1. interstitial H in amorphous In-Ga-Zn oxide (In:Ga:Zn = 2:2:1), 168-atom sample no. 2: HSE06 (relaxed in HSE06) + transition-state theory with r²SCAN prefactors (remark: a learned potential made the glass; the activation energy is too high, to judge by measurements) log10 of the diffusivity's Arrhenius prefactor in cm²/s (charge +1, 100 to 400 °C) -1.0
2. interstitial H in amorphous In-Zn oxide (In:Zn = 1:5), 150-atom sample no. 1: r²SCAN + transition-state theory (remark: a learned potential made the glass; the activation energy is too high, to judge by measurements) log10 of the diffusivity's Arrhenius prefactor in cm²/s (charge +1, 100 to 400 °C) -0.9
3. H interstitial defect in a low-density amorphous InGaZnO4 network (4.75 g cm⁻³), structure 5, 168 atoms per cell: HISS + transition-state theory with r²SCAN prefactors (remark: a learned potential made the glass; the activation energy is too high, to judge by measurements) log10 of the diffusivity's Arrhenius prefactor in cm²/s (charge +1, 100 to 400 °C) -0.7
4. oxygen vacancy in amorphous indium–gallium oxide (In:Ga atomic ratio 3:1), structure 8, 180 atoms per cell: r²SCAN + transition-state theory (remark: a learned potential made the glass; not checked against measurements; corrected for the glass's own relaxation) log10 of the diffusivity's Arrhenius prefactor in cm²/s (charge +2, 100 to 400 °C) -0.5
5. interstitial H in amorphous In-Ga-Zn-O with an In:Ga:Zn atomic ratio of 4:2:3, structure 5, 168 atoms per cell: r²SCAN + transition-state theory (remark: a learned potential made the glass; the activation energy is too high, to judge by measurements) log10 of the diffusivity's Arrhenius prefactor in cm²/s (charge +1, 100 to 400 °C) -0.7